According to r2SCAN+rVV10, the reaction RuCp2 → Ru(C5H5)* + C5H5* (RuCp2 = bis(cyclopentadienyl)ruthenium) on fluorine-functionalized amorphous Al2O3 at a coverage of 7.2 F/nm² (surface cell area 1.11 nm²) (remark: a structure isn't fully relaxed; one patch of a glass that a learned potential made; the slab has a lower form) has a q_Bader of the reacting Al atom at the transition state of 2.56 e, a q_Bader of the reacting F atom at the transition state of -0.93 e and a q_Bader of the reacting Ru atom at the transition state of 0.84 e.